DFT results

- non-crystalline iron-cobalt-yttrium (68 at.% Fe, 19 at.% Co and 13 at.% Y): r2SCAN (remark: a learned potential made the glass; the density missed its lab check) mean coordination by solid-angle shells 12.370, mean bond length by solid-angle shells 2.70 Å
- non-crystalline cobalt-zirconium-silicon-boron (79 at.% Co, 8 at.% Zr, 5 at.% Si and 8 at.% B): r2SCAN (remark: a learned potential made the glass; the density missed its lab check) mean coordination by solid-angle shells 12.185, mean bond length by solid-angle shells 2.523 Å
- non-crystalline cobalt-chromium-zirconium (61 at.% Co, 26 at.% Cr and 13 at.% Zr): r2SCAN (remark: a learned potential made the glass) mean coordination by solid-angle shells 12.390, mean bond length by solid-angle shells 2.646 Å
- amorphous Ti55Zr18B16Ir11: r2SCAN (remark: a learned potential made the glass; the density missed its lab check) mean coordination by solid-angle shells 11.997, mean bond length by solid-angle shells 2.829 Å